Computed values

DFT-PBEsol predicts that a (001) slab of rock-salt yttrium(III) nitride (9.8 Å film) has a VBM depth below vacuum of 3.25 eV. DFT (LDA) gives a two-dimensional crystal of monoclinic Sn4Se5S3 in Cm, No. 8 (2 layers) (remark: doubtful) a VBM depth below vacuum of 6.27 eV.